β-Ta2N, substitutional P impurity at the N site (site 2 of 2), 1/9 substitution / r2SCAN+SOC / density of states within about 0.4 eV of the Fermi level 0.367 states/eV per atom